First-principles data

## CrHfTe4 (P2/m, no. 10)
r2SCAN+rVV10 results
remark: the magnetic order is undecided
magnetic moment per atom: 0.44 Bohr magnetons per atom

## KSrGd2Y3O5Cl6 (Cm, no. 8)
HSE results
magnetic moment per atom: 0.00 Bohr magnetons per atom